Computed values

At the rev-vdW-DF2 level, atomic Si adsorbed on Ru(0001) precovered with 11.8 O per nm² (1.02 nm² cell) shows a net adsorbate charge (Bader partitioning of the electron density) of 0.61 e, a Δφ on adsorption of -0.22 eV and a highest harmonic vibrational frequency of the adsorbate of 330 1/cm. At the r²SCAN+rVV10 level, NF3 adsorbed on Mo(110)-(2×1)-O with 0.5 ML O in threefold hollows (adsorbed without dissociation, 0.89/nm²) (remark: at best metastable, as a reacted form is lower in r2SCAN+rVV10) shows a Bader net charge on the adsorbed molecule or its fragments of -0.03 e and a ΔΦ of -0.19 eV. At the rev-vdW-DF2 level, cyclo[CCCH2CH2CH(O)CCHCH2]* on Ir(211) shows a net adsorbate charge (Bader partitioning of the electron density) of -0.90 e, a ΔΦ_ads at an area of 1.09 nm² per adsorbate of -0.70 eV and a highest harmonic vibrational frequency of the adsorbate of 2958 1/cm.